Calculated properties

| Crystal | Case | Functional | Remark | Highest filled level relative to the wurtzite phase's (aligned at the anions) [eV] | Lowest empty level relative to the wurtzite phase's (aligned at the anions) [eV] |
|---|---|---|---|---|---|
| zinc blende Zn0.67Mg0.33O with Sr on 16.7% of the cation sites | stress-free, one quasi-random Zn24Mg16Sr8O48 cell | HSE06 on r2SCAN+rVV10 geometries | not checked against measurements | 0.02 | -0.04 |
| rock salt Al0.67Sc0.33N with Ca on 2.08% of the cation sites and Si on 2.08% of the cation sites | stress-free, one quasi-random Al30Sc16SiCaN48 cell | HSE06 on r2SCAN+rVV10 geometries | not checked against measurements | 1.23 | -1.07 |
| vacancy-compensated La-doped rocksalt Zn0.67Mg0.33O (La on 4.17% and vacancies on 2.08% of all cation sites) | fully relaxed, single Zn29Mg16La2O48 SQS | HSE06 on r2SCAN+rVV10 geometries | not checked against measurements | 0.20 | 0.43 |